formula & symmetry & system & method & remark & maximum zone-center phonon frequency (no LO-TO splitting) [cm-1] \\
\hline
In$_4$GaN$_5$ & No. 44 & - & r²SCAN & without LO-TO splitting & 633 \\
EuAgSeF & No. 129 & +3% uniaxial strain parallel to [110] & PBEsol & without LO-TO splitting & 276 \\